Computed values

We ran r2SCAN meta-GGA on V_O–S complex near the a-HfO₂/a-In₂O₃ interface (1.0 Å into the amorphous HfO2 from interface 1) (remark: one site in one model; one charge is only metastable; the same calculation in HSE06 missed its lab check) and found that its defect level (+2/+1) above EV of a-In₂O₃ is 1.95 eV and its defect level (+2/0) above EV of a-In₂O₃ is 1.20 eV.